Computed values

- pyrite-type RuTe₂: DFT (PBEsol) (remark: doubtful: the gap is so narrow that the bands may be crossed or inverted) calculated direct gap E_g,dir 0.357 eV
- GaN [P6̄m2]: GW (G₀W₀@PBE) calculated direct gap E_g,dir 2.719 eV [experiment: GaN (P63mc): band gap 3.39 eV (300 K)]
- ordered Sc₀.₂₅Ga₀.₇₅N [P6̄m2]: LAK calculated direct gap E_g,dir 1.633 eV
- In₂PCl [P6̄m2]: rSCAN calculated direct gap E_g,dir 0.727 eV